| Crystal | Space group | System | Theory | Remark | Result |
|---|---|---|---|---|---|
| an interstitial O2 molecule in amorphous InGaZnO4 (cooled at 3 K/ps) | - | at a site beside a void where it rests at charge 0 as a triplet O2 molecule, with O bonded to Zn at 2.25 Å, and O bonded to In at 2.52 Å | HISS | a learned potential made the glass; not checked against measurements, and a related check on crystals missed; one site in one model | effective correlation energy U 0.55 eV |
| Ni2Al3 | P-3m1 | Al vacancy, site of multiplicity 2 and symmetry 3m. | RPBE + dilute-defect thermodynamics with r²SCAN vibrations | the same calculation in r2SCAN missed its lab check on diffusion in compounds | log10 of the equilibrium concentration per lattice site at 400 °C (stoichiometric crystal) -19.1; log10 of the equilibrium concentration per lattice site at 400 °C (0.2 at.% excess Al) -19.7; log10 of the equilibrium concentration per lattice site at 400 °C (0.2 at.% excess Ni) -18.2 |
| HfO$_2$ with the monoclinic P21/c structure and 6.25% cationic substitution by Ti | - | epitaxially strained to the (111) plane of the polar phase at +1% biaxial strain, in its own lowest-energy orientation, single Hf$_{30}$Ti$_2$O$_{64}$ SQS | HSE06 on r²SCAN+rVV10 geometries | not checked against measurements; the monoclinic phase is strongly distorted | highest filled level relative to the polar Pca21 film's (aligned at the anions) -0.16 eV; lowest empty level relative to the polar Pca21 film's (aligned at the anions) 0.19 eV |
| aluminium nitride | P6$_3$mc | aluminum vacancy at the mixed (a+c) threading dislocation, 1/3⟨11-23⟩ dislocation on (1$\bar{1}$00), line parallel to [0001], energetically preferred core among those found, defect–defect distance along the line 10.0 Å | HSE06 on r²SCAN geometries | the same calculation in r2SCAN missed its lab check in Si; the core shifts or is rebuilt, so it depends on the defects' spacing; may not be converged with the cell's size | binding energy to the dislocation (positive if they attract, Fermi level at mid-gap, charge -1 at the core and -2 in the bulk) 6.06 eV; binding energy to the dislocation (positive if they attract, charge +1) 7.35 eV; binding energy to the dislocation (positive if they attract, charge 0) 6.32 eV; binding energy to the dislocation (positive if they attract, charge -1) 6.51 eV; binding energy to the dislocation (positive if they attract, charge -3) 4.49 eV |